Simulation summary

Calculations on a free-standing (011) film of 8 cation layers cut from polar orthorhombic (Pca21) HfO2 (polar axis c, with 1 × (O added as a peroxide) on each face per 37 Å² cell) with r2SCAN+rVV10 (remark: not checked against measurements; it may have no barrier to the lower form; only metastable) yield a bulk-referenced out-of-plane strain between cation planes 1 and 2 (labeled from the face with positive bound polarization charge) of -26.7 %, a bulk-referenced out-of-plane strain between cation planes 2 and 3 (labeled from the face with positive bound polarization charge) of 15.5 %, a bulk-referenced out-of-plane strain between cation planes 3 and 4 (labeled from the face with positive bound polarization charge) of -3.5 %, a bulk-referenced out-of-plane strain between cation planes 4 and 5 (labeled from the face with positive bound polarization charge) of 4.2 %, a bulk-referenced out-of-plane strain between cation planes 5 and 6 (labeled from the face with positive bound polarization charge) of -5.1 % and a bulk-referenced out-of-plane strain between cation planes 6 and 7 (labeled from the face with positive bound polarization charge) of 24.4 %.